Relaxed structures from a DFT study of a regular N atom near the interface of nitrided SiO2 on the polar faces of 4H-SiC

They can include metastable forms and reference structures, such as a clean host or a free molecule. Learned potentials proposed many of the starting structures, and made any amorphous part.

A reaction's end (C83H4N13O62Si122, charge +1), relaxed in r2SCAN:
284
Lattice="11.0972 0 0 -0.4268 11.089 0 -0.4669 -0.38 26.8402" pbc="T T T"
C 7.987 0.694 0.442
C 2.015 2.067 0.712
C 3.267 7.296 0.689
C 0.189 7.957 0.683
Si 6.611 1.95 0.765
C 10.117 2.948 0.779
C 6.326 6.516 0.751
N 4.982 1.398 0.858
N 7.053 3.609 0.907
C 1.196 5.068 0.861
N 8.354 8.795 0.89
N 5.387 9.57 0.859
N 2.438 10.258 0.945
N 10.52 10.985 0.898
N 4.168 4.297 0.968
N 9.232 5.825 1.007
Si 9.719 1.157 1.302
Si 5.008 7.85 1.278
Si 1.975 8.555 1.334
Si 10.029 9.296 1.301
Si 7.078 10.001 1.251
Si 1.562 0.334 1.365
Si 3.721 2.618 1.369
Si 0.751 3.342 1.423
Si 8.784 4.139 1.425
Si 5.802 4.795 1.438
Si 2.917 5.532 1.429
Si 8.032 7.079 1.409
Si 4.122 10.738 1.363
Si -0.173 6.26 1.466
H 6.939 1.624 2.435
C 1.565 0.383 3.25
C 9.659 1.143 3.21
C 4.982 7.777 3.194
C 1.979 8.502 3.228
C 10.111 9.247 3.211
C 7.112 10.045 3.183
C 4.136 10.748 3.247
C 3.707 2.59 3.253
C 0.731 3.338 3.288
C 8.808 4.084 3.292
C 5.849 4.825 3.294
C 2.87 5.568 3.293
C -0.133 6.294 3.315
C 7.969 7.061 3.279
C 6.711 1.847 3.482
Si 3.272 0.871 3.902
Si 0.289 1.608 3.889
Si 5.396 3.111 3.928
Si 2.438 3.834 3.916
Si 10.537 4.57 3.924
Si 7.547 5.334 3.93
Si 4.571 6.069 3.908
Si 1.578 6.792 3.914
Si 9.679 7.545 3.913
Si 6.689 8.299 3.865
Si 3.694 9.007 3.867
Si 0.708 9.742 3.881
Si 8.825 10.492 3.856
Si 6.255 0.1 3.959
Si 8.438 2.368 3.968
C 6.263 0.122 5.83
C 3.284 0.874 5.791
C 0.292 1.608 5.778
C 8.422 2.359 5.832
C 5.423 3.097 5.804
C 2.441 3.834 5.795
C 10.54 4.572 5.8
C 7.551 5.324 5.806
C 4.575 6.064 5.791
C 1.58 6.792 5.799
C 9.681 7.54 5.794
C 6.689 8.284 5.771
C 3.702 9.006 5.772
C 0.718 9.738 5.774
C 8.825 10.485 5.76
Si 1.574 0.371 6.407
Si 9.692 1.108 6.42
Si 6.702 1.86 6.443
Si 3.717 2.601 6.426
Si 0.728 3.337 6.414
Si 8.832 4.095 6.434
Si 5.846 4.829 6.436
Si 2.869 5.565 6.421
Si -0.135 6.308 6.418
Si 7.973 7.052 6.426
Si 4.988 7.786 6.423
Si 1.999 8.515 6.429
Si 10.11 9.261 6.42
Si 7.125 9.991 6.432
Si 4.125 10.724 6.439
C 1.579 0.367 8.284
C 9.689 1.103 8.289
C 6.702 1.865 8.321
C 3.727 2.605 8.297
C 0.731 3.339 8.29
C 8.825 4.096 8.295
C 5.844 4.825 8.317
C 2.874 5.564 8.295
C -0.137 6.311 8.29
C 7.977 7.048 8.315
C 4.988 7.78 8.311
C 2.002 8.514 8.323
C 10.115 9.262 8.31
C 7.125 9.993 8.316
C 4.13 10.727 8.325
Si -0.118 -0.106 8.95
Si 2.029 2.08 8.899
Si 10.091 2.841 8.881
Si 1.16 5.097 8.898
Si 9.265 5.811 8.947
Si 7.984 0.629 8.95
Si 4.991 1.368 8.954
Si 7.128 3.597 8.951
Si 4.14 4.329 8.958
Si 6.269 6.551 8.954
Si 3.284 7.281 8.964
Si 0.289 8.023 8.96
Si 8.411 8.773 8.954
Si 5.416 9.496 8.96
Si 2.423 10.236 8.969
C 10.085 2.839 10.726
C -0.109 -0.096 10.85
C 7.987 0.636 10.841
C 4.99 1.369 10.844
C 2.042 2.07 10.757
C 7.137 3.601 10.839
C 1.164 5.108 10.757
C 9.27 5.805 10.843
C 6.274 6.549 10.845
C 8.415 8.781 10.843
C 4.145 4.33 10.863
C 3.278 7.273 10.868
C 0.279 8.02 10.866
C 5.412 9.487 10.855
C 2.42 10.232 10.875
Si 0.731 3.337 11.167
Si 1.589 0.397 11.518
Si 9.709 1.146 11.45
Si 6.699 1.875 11.454
Si 3.702 2.603 11.476
Si 8.865 4.068 11.451
Si 5.864 4.826 11.49
Si 2.844 5.543 11.501
Si -0.121 6.278 11.501
Si 7.989 7.051 11.451
Si 4.985 7.754 11.504
Si 1.983 8.497 11.5
Si 10.119 9.282 11.49
Si 7.119 10.001 11.468
Si 4.138 10.729 11.476
C 0.736 3.331 12.89
C 9.727 1.174 13.345
C 6.685 1.887 13.319
C 7.998 7.061 13.313
C 3.689 2.614 13.382
C 8.902 4.054 13.367
C 5.905 4.836 13.4
C 2.827 5.506 13.436
C 4.97 7.727 13.423
C 1.969 8.488 13.382
C 10.116 9.314 13.397
C 7.112 10.011 13.352
C 4.138 10.716 13.364
C 1.594 0.419 13.508
C -0.127 6.255 13.451
Si 0.36 1.842 13.915
Si 8.408 2.362 13.936
Si 2.215 3.739 13.905
Si -0.373 4.385 13.916
Si 7.663 5.334 13.937
Si 3.686 8.987 13.94
Si 6.258 0.162 13.958
Si 3.337 0.891 14.024
Si 5.424 3.132 13.998
Si 9.678 7.585 13.969
Si 6.7 8.267 13.986
Si 8.808 10.555 13.956
Si 4.554 5.968 14.064
Si 1.568 6.734 14.091
Si 0.721 9.746 14.086
C 0.737 3.303 15.211
H 6.709 8.26 15.466
O 3.647 0.975 15.649
O 8.394 2.196 15.575
O 7.955 5.455 15.552
O 3.493 8.948 15.563
O 8.562 10.74 15.59
N 6.308 0.412 15.701
O 4.563 5.693 15.705
N 9.51 7.777 15.68
N 5.384 3.11 15.756
N 0.744 9.43 15.834
N 1.637 6.795 15.867
Si 7.931 0.756 16.2
Si 5.069 1.472 16.304
H 0.721 3.277 16.3
Si 2.142 8.434 16.302
Si 8.995 6.32 16.442
Si 5.025 4.504 16.735
O 10.367 5.445 16.708
Si -0.617 8.776 16.709
Si 0.619 6.257 17.185
O 6.146 5.163 17.717
O 0.038 7.687 17.736
O 7.932 0.869 17.778
O 3.925 3.949 17.832
O 8.242 6.771 17.77
O 2.613 8.389 17.826
O 9.754 9.691 17.831
O 4.935 1.535 17.923
Si 6.886 6.346 18.526
O 1.169 5.655 18.612
Si 4.012 2.608 18.749
O 5.959 7.668 18.676
O 0.308 0.655 18.803
O 2.534 1.997 18.94
Si 10.031 10.484 19.205
Si 7.639 0.386 19.278
O 6.064 10.326 19.333
O 2.097 10.416 19.335
Si 2.486 8.846 19.353
Si 1.754 0.739 19.532
Si 5.548 8.826 19.731
O 9.041 -0.193 19.802
O 7.439 5.817 19.945
Si 0.694 6.378 20.024
O 3.962 8.784 19.998
O 7.392 1.736 20.133
O 10.152 6.222 20.123
O 1.452 7.835 20.103
O 4.623 2.834 20.222
O -0.344 9.806 20.532
Si 8.814 5.521 20.745
O 8.934 3.89 20.85
O 1.473 0.857 21.14
O 6.233 8.412 21.133
Si 7.922 2.711 21.321
O 1.2 5.646 21.39
Si 5.133 2.627 21.733
Si 0.262 10.668 21.787
O 6.559 3.38 21.915
O 5.429 1.074 22.135
O 7.614 10.399 22.103
O 8.585 6.118 22.224
O 8.662 1.819 22.465
Si 6.623 9.188 22.473
O 10.57 0.051 22.718
O 4 3.122 22.763
O 1.3 9.91 22.781
Si 9.012 0.304 22.907
Si 1.302 5.78 22.988
O 5.337 9.808 23.23
O 2.364 6.914 23.439
O 7.353 8.164 23.444
Si 5.292 0.23 23.5
Si 7.734 6.607 23.482
O 1.832 4.371 23.558
O 6.393 5.714 23.664
O -0.086 6.138 23.733
O 3.749 0.218 23.904
Si 3.192 3.668 24.036
Si 2.049 10.356 24.152
O 8.689 -0.042 24.484
O 6.184 0.86 24.747
O 4.59 7.327 24.723
O 4.203 4.686 24.79
Si 5.298 5.87 24.827
O 8.631 6.533 24.809
Si 2.988 7.522 24.789
O 2.562 9.054 24.939
O 1.517 0.135 25.117
O 2.672 2.537 25.079
Si 10.126 6.063 25.081
O -0.033 2.17 25.197
O 8.31 2.335 25.297
Si 7.686 0.818 25.394
O 9.98 4.478 25.456
Si 1.439 1.656 25.669
Si 9.754 2.919 25.794
O 2.511 6.698 26.117
O -0.299 7.155 26.118
O 6.133 5.853 26.21
H 0.781 4.697 26.612

A reaction's end (C83H4N13O62Si122, charge +1), relaxed in r2SCAN:
284
Lattice="11.0972 0 0 -0.4268 11.089 0 -0.4669 -0.38 26.8402" pbc="T T T"
C 7.992 0.706 0.55
C 2.04 2.061 0.706
Si 5.867 4.764 0.655
C 3.298 7.29 0.697
C 0.217 7.954 0.686
C 10.139 2.948 0.798
C 6.344 6.581 0.836
N 5.016 1.379 0.914
N 7.105 3.596 0.89
N 4.217 4.286 0.862
C 1.238 5.062 0.864
N 8.392 8.797 0.883
N 5.413 9.572 0.871
N 2.46 10.253 0.941
N 10.554 10.981 0.899
N 9.264 5.829 0.988
Si 9.738 1.141 1.317
Si 5.01 7.885 1.305
Si 1.999 8.559 1.336
Si 10.063 9.303 1.302
Si 7.117 10.016 1.263
Si 1.586 0.33 1.367
Si 6.683 1.89 1.356
Si 3.773 2.581 1.35
Si 0.778 3.336 1.427
Si 8.8 4.148 1.432
Si 2.962 5.531 1.428
Si 8.091 7.095 1.388
Si 4.143 10.761 1.367
Si -0.135 6.256 1.467
H 5.884 4.967 2.452
C 9.692 1.142 3.216
C 6.72 1.874 3.237
C 3.727 2.613 3.242
C 5.002 7.779 3.211
C 2.003 8.502 3.229
C 10.136 9.247 3.21
C 7.139 10.035 3.187
C 4.152 10.745 3.249
C 1.588 0.386 3.25
C 0.757 3.339 3.291
C 8.828 4.096 3.292
C 2.907 5.563 3.29
C -0.11 6.291 3.313
C 7.981 7.059 3.265
C 5.866 4.841 3.516
Si 6.288 0.148 3.883
Si 3.295 0.882 3.892
Si 0.309 1.611 3.893
Si 8.417 2.36 3.899
Si 5.431 3.079 3.933
Si 2.463 3.835 3.921
Si 10.558 4.564 3.925
Si 1.601 6.791 3.91
Si 9.701 7.548 3.907
Si 6.71 8.307 3.872
Si 3.716 9.021 3.876
Si 0.732 9.746 3.881
Si 8.848 10.495 3.855
Si 7.592 5.345 3.978
Si 4.574 6.09 3.971
C 6.287 0.147 5.781
C 3.299 0.885 5.784
C 0.309 1.614 5.779
C 8.42 2.36 5.788
C 5.439 3.092 5.812
C 2.459 3.842 5.801
C 10.557 4.574 5.801
C 7.581 5.336 5.84
C 4.578 6.081 5.835
C 1.596 6.795 5.797
C 9.695 7.545 5.79
C 6.705 8.287 5.776
C 3.72 9.014 5.777
C 0.737 9.743 5.774
C 8.845 10.487 5.756
Si 1.59 0.378 6.404
Si 9.699 1.117 6.403
Si 6.717 1.864 6.433
Si 3.734 2.606 6.429
Si 0.745 3.341 6.416
Si 8.848 4.089 6.429
Si 5.861 4.832 6.445
Si 2.877 5.57 6.439
Si -0.121 6.31 6.416
Si 7.992 7.062 6.441
Si 5.002 7.8 6.441
Si 2.016 8.52 6.429
Si 10.127 9.266 6.417
Si 7.139 10.006 6.414
Si 4.15 10.741 6.418
C 1.593 0.373 8.282
C 9.699 1.111 8.279
C 6.716 1.868 8.316
C 3.739 2.61 8.3
C 0.744 3.344 8.293
C 8.839 4.093 8.294
C 5.857 4.829 8.325
C 2.881 5.569 8.309
C -0.125 6.315 8.29
C 7.991 7.056 8.325
C 5.002 7.79 8.323
C 2.014 8.518 8.323
C 10.128 9.267 8.308
C 7.136 10.003 8.305
C 4.148 10.736 8.312
Si -0.108 -0.099 8.943
Si 7.996 0.636 8.946
Si 2.041 2.086 8.899
Si 10.103 2.843 8.882
Si 1.168 5.101 8.905
Si 9.277 5.812 8.947
Si 5.005 1.374 8.95
Si 7.141 3.599 8.951
Si 4.151 4.334 8.963
Si 6.281 6.556 8.96
Si 3.295 7.287 8.97
Si 0.3 8.029 8.96
Si 8.421 8.782 8.953
Si 5.429 9.506 8.959
Si 2.438 10.243 8.961
C 10.094 2.841 10.728
C -0.102 -0.091 10.846
C 7.997 0.64 10.84
C 5 1.373 10.842
C 2.05 2.075 10.758
C 7.146 3.604 10.842
C 1.17 5.113 10.763
C 9.279 5.808 10.845
C 8.423 8.787 10.843
C 4.154 4.335 10.866
C 6.282 6.553 10.851
C 3.287 7.278 10.873
C 0.287 8.024 10.867
C 5.423 9.493 10.855
C 2.431 10.237 10.87
Si 0.739 3.341 11.169
Si 1.596 0.401 11.513
Si 9.717 1.15 11.452
Si 6.708 1.879 11.454
Si 3.711 2.607 11.475
Si 8.874 4.07 11.455
Si 5.872 4.829 11.492
Si 2.851 5.547 11.503
Si -0.114 6.284 11.504
Si 7.997 7.055 11.452
Si 4.993 7.76 11.507
Si 1.991 8.504 11.499
Si 10.126 9.287 11.489
Si 7.128 10.006 11.469
Si 4.147 10.733 11.473
C 0.741 3.335 12.893
C 9.733 1.177 13.35
C 6.692 1.889 13.321
C 8.004 7.064 13.315
C 3.695 2.617 13.381
C 8.908 4.057 13.374
C 5.91 4.838 13.404
C 2.832 5.51 13.439
C 4.975 7.73 13.427
C 1.974 8.493 13.383
C 10.119 9.318 13.399
C 7.119 10.014 13.354
C 4.144 10.718 13.361
C 1.597 0.422 13.502
C -0.122 6.26 13.456
Si 0.366 1.845 13.916
Si 8.413 2.364 13.943
Si 2.221 3.742 13.906
Si -0.367 4.39 13.92
Si 7.666 5.337 13.94
Si 3.69 8.991 13.942
Si 6.263 0.164 13.956
Si 3.339 0.893 14.014
Si 5.43 3.132 14
Si 9.682 7.59 13.973
Si 6.705 8.27 13.987
Si 8.812 10.559 13.961
Si 4.558 5.97 14.067
Si 1.574 6.74 14.093
Si 0.724 9.751 14.085
C 0.744 3.307 15.214
H 6.715 8.264 15.468
O 3.64 0.97 15.637
O 8.393 2.194 15.584
O 7.946 5.463 15.557
O 3.493 8.953 15.566
O 8.563 10.742 15.598
N 6.308 0.408 15.699
O 4.558 5.685 15.708
N 9.504 7.786 15.686
N 5.384 3.104 15.761
N 0.741 9.437 15.835
N 1.639 6.805 15.871
Si 7.928 0.756 16.209
Si 5.062 1.462 16.294
H 0.73 3.28 16.303
Si 2.141 8.446 16.306
Si 8.984 6.329 16.447
Si 5.014 4.496 16.739
O 10.358 5.452 16.706
Si -0.619 8.785 16.714
Si 0.614 6.262 17.177
O 6.119 5.168 17.732
O 0.034 7.688 17.736
O 7.913 0.866 17.791
O 3.909 3.925 17.827
O 8.223 6.77 17.776
O 2.603 8.424 17.834
O 9.761 9.695 17.846
O 4.899 1.499 17.908
Si 6.868 6.349 18.537
O 1.163 5.658 18.604
Si 3.991 2.578 18.735
O 5.949 7.674 18.71
O 0.269 0.661 18.855
O 2.507 1.994 18.98
Si 10.003 10.474 19.235
Si 7.614 0.379 19.291
O 6.021 10.336 19.35
Si 2.465 8.858 19.366
O 2.067 10.425 19.378
Si 1.717 0.743 19.582
O 8.994 -0.246 19.814
Si 5.526 8.833 19.759
O 7.421 5.815 19.957
Si 0.672 6.386 20.006
O 3.937 8.777 20.022
O 10.131 6.205 20.102
O 1.421 7.844 20.097
O 7.396 1.724 20.161
O 4.659 2.779 20.183
O -0.386 9.805 20.574
Si 8.8 5.515 20.746
O 8.896 3.889 20.892
O 1.425 0.856 21.19
O 6.214 8.437 21.168
Si 7.897 2.698 21.364
O 1.173 5.665 21.377
Si 5.109 2.551 21.705
Si 0.21 10.665 21.835
O 6.509 3.341 21.945
O 5.427 1.016 22.146
O 8.6 6.141 22.223
O 7.602 10.406 22.183
O 8.642 1.827 22.517
Si 6.608 9.193 22.52
O 3.881 3.007 22.648
O 10.533 0.039 22.792
O 1.262 9.884 22.802
Si 8.977 0.32 23.01
Si 1.262 5.762 22.974
O 5.322 9.783 23.3
Si 5.28 0.214 23.543
O 1.73 4.308 23.486
Si 7.755 6.603 23.486
O 2.379 6.837 23.455
O 7.333 8.142 23.476
O 6.424 5.673 23.649
O -0.104 6.156 23.736
O 3.722 0.197 23.898
Si 3.082 3.569 23.912
Si 2.035 10.328 24.158
O 8.627 0.009 24.583
O 4.131 4.615 24.587
Si 5.216 5.776 24.671
O 4.612 7.263 24.713
O 6.138 0.877 24.776
O 8.611 6.484 24.837
Si 2.994 7.488 24.787
O 2.581 9.018 24.919
O 2.613 2.494 25.019
O 1.502 0.085 25.142
Si 10.128 6.043 25.099
O -0.071 2.115 25.207
O 8.264 2.375 25.353
Si 7.602 0.866 25.509
O 10.015 4.455 25.454
Si 1.408 1.613 25.671
Si 9.739 2.9 25.815
O 2.556 6.669 26.125
O -0.288 7.147 26.116
O 5.829 5.457 26.216
H 0.817 4.685 26.614

A reaction's end (C83H4N13O62Si122, charge +1), relaxed in r2SCAN:
284
Lattice="11.0972 0 0 -0.4268 11.089 0 -0.4669 -0.38 26.8402" pbc="T T T"
C 7.989 0.711 0.539
C 2.033 2.065 0.707
C 6.343 6.524 0.749
C 3.286 7.295 0.686
C 0.212 7.963 0.676
C 10.142 2.951 0.773
N 5.013 1.387 0.928
C 1.222 5.067 0.854
N 8.374 8.799 0.885
N 5.406 9.576 0.865
N 2.452 10.258 0.942
N 10.541 10.984 0.899
N 7.116 3.626 0.976
N 4.201 4.292 0.975
N 9.255 5.857 0.979
Si 9.726 1.141 1.3
Si 6.686 1.893 1.34
Si 8.816 4.188 1.269
Si 5.024 7.862 1.271
Si 1.997 8.56 1.326
Si 10.048 9.299 1.291
Si 7.101 10.017 1.252
Si 1.581 0.332 1.358
Si 3.762 2.596 1.361
Si 0.778 3.339 1.408
Si 5.837 4.799 1.437
Si 2.949 5.526 1.423
Si 8.038 7.103 1.399
Si 4.139 10.762 1.36
Si -0.139 6.269 1.451
H 7.945 3.597 2.754
C 1.579 0.379 3.247
C 9.69 1.132 3.214
C 6.718 1.861 3.247
C 4.99 7.776 3.192
C 1.984 8.495 3.224
C 10.127 9.239 3.205
C 7.127 10.037 3.184
C 4.138 10.736 3.247
C 3.712 2.594 3.257
C 0.739 3.328 3.278
C 8.783 4.1 3.292
C 5.856 4.834 3.304
C 2.876 5.565 3.29
C -0.139 6.275 3.303
C 7.977 7.075 3.274
Si 6.268 0.135 3.884
Si 3.286 0.871 3.896
Si 0.307 1.597 3.891
Si 5.419 3.093 3.913
Si 2.453 3.832 3.915
Si 10.572 4.55 3.913
Si 4.572 6.071 3.908
Si 1.585 6.785 3.908
Si 9.686 7.545 3.909
Si 6.689 8.311 3.863
Si 3.704 9.006 3.865
Si 0.722 9.739 3.876
Si 8.838 10.475 3.851
Si 8.413 2.257 3.968
Si 7.521 5.391 3.957
C 6.271 0.139 5.782
C 3.287 0.874 5.787
C 0.297 1.605 5.777
C 8.408 2.344 5.814
C 5.428 3.096 5.794
C 2.44 3.834 5.794
C 10.531 4.563 5.779
C 7.55 5.333 5.815
C 4.573 6.065 5.792
C 1.579 6.789 5.793
C 9.683 7.538 5.79
C 6.69 8.285 5.769
C 3.705 9.003 5.77
C 0.724 9.736 5.771
C 8.833 10.48 5.755
Si 1.581 0.368 6.405
Si 9.697 1.099 6.416
Si 6.69 1.855 6.436
Si 3.72 2.6 6.419
Si 0.73 3.331 6.411
Si 8.825 4.089 6.42
Si 5.84 4.827 6.435
Si 2.869 5.564 6.42
Si -0.136 6.305 6.41
Si 7.975 7.061 6.433
Si 4.988 7.786 6.423
Si 2.003 8.513 6.425
Si 10.117 9.258 6.418
Si 7.124 10 6.414
Si 4.134 10.728 6.418
C 1.581 0.366 8.281
C 9.688 1.103 8.283
C 6.7 1.863 8.314
C 3.728 2.605 8.292
C 0.729 3.339 8.285
C 8.823 4.091 8.282
C 5.843 4.824 8.315
C 2.873 5.563 8.294
C -0.139 6.306 8.283
C 7.977 7.049 8.316
C 4.989 7.779 8.31
C 2.002 8.511 8.319
C 10.116 9.261 8.307
C 7.123 9.996 8.303
C 4.135 10.728 8.311
Si -0.117 -0.107 8.946
Si 7.982 0.629 8.946
Si 4.99 1.367 8.95
Si 2.029 2.08 8.894
Si 10.09 2.839 8.877
Si 7.125 3.595 8.947
Si 1.159 5.096 8.896
Si 9.264 5.808 8.942
Si 8.409 8.776 8.95
Si 4.138 4.329 8.957
Si 6.267 6.55 8.954
Si 3.284 7.281 8.963
Si 0.288 8.021 8.956
Si 5.416 9.497 8.954
Si 2.426 10.236 8.961
C 10.083 2.838 10.722
C -0.111 -0.096 10.846
C 7.985 0.635 10.837
C 4.988 1.368 10.839
C 2.04 2.071 10.752
C 7.135 3.6 10.836
C 1.161 5.108 10.755
C 9.268 5.803 10.839
C 6.272 6.548 10.845
C 8.412 8.782 10.839
C 4.143 4.33 10.861
C 3.277 7.272 10.866
C 0.276 8.018 10.862
C 5.411 9.487 10.851
C 2.42 10.231 10.869
Si 0.729 3.337 11.164
Si 9.707 1.146 11.449
Si 7.987 7.051 11.449
Si 1.587 0.397 11.514
Si 6.696 1.875 11.453
Si 3.7 2.603 11.474
Si 8.863 4.067 11.45
Si 5.862 4.825 11.49
Si 2.841 5.543 11.5
Si -0.124 6.278 11.5
Si 4.983 7.754 11.504
Si 1.982 8.498 11.497
Si 10.116 9.282 11.488
Si 7.116 10.001 11.467
Si 4.137 10.728 11.473
C 0.732 3.331 12.887
C 9.724 1.173 13.344
C 6.682 1.887 13.319
C 7.996 7.061 13.311
C 3.686 2.614 13.38
C 8.899 4.053 13.367
C 5.902 4.835 13.401
C 2.823 5.506 13.436
C 4.966 7.726 13.423
C 1.966 8.489 13.379
C 10.111 9.315 13.394
C 7.108 10.011 13.351
C 4.135 10.715 13.361
C 1.59 0.419 13.501
C -0.13 6.256 13.451
Si 0.357 1.841 13.912
Si 8.404 2.361 13.939
Si 2.211 3.739 13.904
Si -0.376 4.386 13.916
Si 7.66 5.334 13.937
Si 3.682 8.987 13.94
Si 6.254 0.163 13.96
Si 3.333 0.891 14.02
Si 5.42 3.131 14.002
Si 9.675 7.586 13.97
Si 6.697 8.266 13.984
Si 8.803 10.556 13.958
Si 4.55 5.966 14.067
Si 1.566 6.737 14.094
Si 0.716 9.747 14.083
C 0.733 3.302 15.209
H 6.708 8.259 15.465
O 3.638 0.972 15.644
O 8.389 2.194 15.578
O 7.952 5.457 15.551
O 3.487 8.95 15.563
O 8.555 10.741 15.592
N 6.301 0.412 15.703
O 4.553 5.685 15.706
N 9.503 7.781 15.68
N 5.375 3.107 15.761
N 0.736 9.434 15.83
N 1.636 6.803 15.87
Si 7.924 0.756 16.208
Si 5.058 1.468 16.307
H 0.718 3.276 16.298
Si 2.135 8.445 16.307
Si 8.989 6.323 16.444
Si 5.014 4.501 16.744
O 10.363 5.449 16.704
Si -0.623 8.781 16.712
Si 0.615 6.261 17.185
O 6.13 5.172 17.722
O 0.033 7.688 17.734
O 7.92 0.868 17.787
O 3.916 3.938 17.84
O 8.233 6.772 17.77
O 2.597 8.429 17.833
O 9.757 9.695 17.838
O 4.909 1.522 17.924
Si 6.881 6.347 18.535
O 1.169 5.658 18.608
O 5.963 7.674 18.7
O 0.291 0.651 18.837
Si 4.001 2.598 18.764
O 2.521 1.997 18.988
Si 10.015 10.474 19.227
Si 7.628 0.384 19.291
O 6.036 10.338 19.342
Si 2.476 8.857 19.371
O 2.086 10.425 19.391
Si 1.73 0.743 19.582
O 9.012 -0.234 19.809
Si 5.542 8.833 19.75
O 7.442 5.805 19.945
Si 0.694 6.376 20.025
O 3.954 8.774 20.009
O 10.153 6.215 20.123
O 1.439 7.836 20.103
O 7.414 1.734 20.152
O 4.64 2.823 20.223
O -0.372 9.801 20.563
Si 8.815 5.519 20.752
O 8.94 3.892 20.876
O 1.42 0.86 21.185
O 6.232 8.437 21.154
Si 7.931 2.709 21.349
O 1.21 5.644 21.386
Si 5.141 2.619 21.74
Si 0.216 10.662 21.829
O 6.562 3.38 21.925
O 5.438 1.071 22.149
O 8.584 6.14 22.221
O 7.593 10.424 22.167
O 8.668 1.833 22.506
Si 6.606 9.201 22.508
O 10.534 0.024 22.785
O 3.998 3.122 22.756
O 1.27 9.892 22.798
Si 8.981 0.321 22.995
Si 1.313 5.779 22.984
O 5.311 9.805 23.259
O 2.374 6.912 23.438
Si 5.28 0.236 23.523
Si 7.735 6.612 23.486
O 7.339 8.164 23.466
O 1.838 4.372 23.558
O 6.403 5.705 23.666
O -0.078 6.137 23.724
O 3.722 0.224 23.873
Si 3.197 3.663 24.034
Si 2.043 10.348 24.151
O 8.635 0.014 24.572
O 4.602 7.318 24.727
O 6.14 0.873 24.772
O 4.206 4.68 24.789
Si 5.306 5.859 24.827
O 8.641 6.527 24.807
Si 3.001 7.52 24.786
O 2.579 9.053 24.936
O 1.517 0.12 25.131
O 2.666 2.533 25.071
Si 10.138 6.058 25.072
O -0.036 2.149 25.186
O 8.274 2.376 25.345
Si 7.603 0.867 25.491
O 9.998 4.47 25.451
Si 1.443 1.645 25.664
Si 9.756 2.906 25.774
O 2.52 6.698 26.116
O -0.285 7.146 26.114
O 6.146 5.843 26.21
H 0.805 4.695 26.604
